Relaxed structures from a DFT study of the gas-phase protolysis Ti(OH)2F2 + H2O → Ti(OH)3F + HF

They can include metastable forms and fragments. Learned potentials proposed many of the starting structures.

A free molecule (2 F, 2 H, 2 O and 1 Ti atoms, singlet), relaxed in ωB97X-D3(BJ):
7
pbc="F F F"
Ti 0.373 -0.263 0.02
F 2.046 0.005 -0.476
F 0.12 -1.994 0.24
O 0.062 0.587 1.556
H -0.546 1.286 1.814
O -0.729 0.34 -1.232
H -1.326 0.039 -1.922

The reactants' complex (2 F, 4 H, 3 O and 1 Ti atoms, singlet), relaxed in ωB97X-D3(BJ):
10
pbc="F F F"
Ti 0.753 -0.08 -0.287
F 2.116 0.093 -1.392
F 0.787 -1.826 0.099
O 1.195 1.023 1.055
H 0.59 1.285 1.758
O -0.61 0.462 -1.385
H -0.433 0.762 -2.284
O -1.224 -0.325 0.986
H -1.313 -1.271 1.167
H -1.861 -0.124 0.283
